Ca2PI [P3m1] by PET-OMat-S+D3(BJ) (machine-learned potential) → lowest Γ-point phonon frequency excluding acoustic modes (imaginary reported as negative) 58.89 cm^-1